formula  space group  system  method  result  expt.
LaAg2Al2  I4/mmm  at 3 GPa  HSEsol  DOS near EF (about ±0.2 eV) 0.438 states/eV per atom  -
orthorhombic BN  Fmm2  under +3% shear between [100] and [010]  HISS  calculated bandgap energy 5.28 eV  unstrained BN (h-BN, P63/mmc): band gap 6.1 eV
orthorhombic Zr₅Si  Cmmm  -  r²SCAN+SOC  DOS near EF (about ±0.2 eV) 1.257 states/eV per atom  -
orthorhombic Lu₂S₂BrI  Pmm2  -  HSE06+D3(BJ)  calculated minimum direct band gap 3.395 eV; hole effective mass (harmonic mean over directions) 0.491 m0; Voigt–Reuss–Hill shear modulus 20.30 GPa; Young's modulus E in the Hill approximation 49.19 GPa; Poisson's ratio (Hill) 0.212  -
tetragonal Fe₆ZnSi  P4/mmm  -  PBEsol+DMFT  long-time d-shell moment in the paramagnet (maximum over sites) 2.317 μB; largest equal-time local magnetic moment of any d shell 2.599 μB  -
rhombohedral Cs₃K₂AuSb₂  R3̄m  (0001) plane strained biaxially by +1.2%  PET-OMAD-S (machine-learned potential)  elastic strain energy 1.367 meV per atom; average in-plane normal stress (+ tensile, − compressive) 0.451 GPa  -
trigonal HfZrTiS₆  P3m1  uniaxially strained by -1.5% along [112̄0]  PBEsol+DMFT  long-time d-shell moment in the paramagnet (maximum over sites) 0.000 μB; largest equal-time local magnetic moment of any d shell 1.416 μB  -
CsInBr3  Imm2  -3% biaxial strain in the (001) plane  r2SCAN  first-shell Cs bond distance (max.) 3.860 Å; strain along the (001) plane normal 1.598 %  -